Sc8Cu3AgAl4 in Pm-3m | LDA (remark: doubtful: the cell and its end members may not have kept one structure) | formation energy referenced to the Fm-3m phases of Sc₂CuAl and Sc₂AgAl: -1.491 meV/atom